DFT results

crystal & symmetry & system & theory & remark & lattice contribution to the thermal conductivity parallel to a [W/mK] & b-direction phonon thermal conductivity kph [W/mK] & lattice thermal conductivity along the c axis [W/mK] \\
\hline
rhombohedral Ca3 O6 Pt1 & R-3 & at 300 K & DFT-r2SCAN & metallic, and in good metals electrons carry most of the heat; the lattice part leaves out scattering by electrons, so may be too high & 6.8 & 6.8 & 6.1 \\
triclinic Ca1 O6 Sc2 V1 & P1 & at 600 K & r²SCAN+U & - & 3.4 & 3.3 & 3.2 \\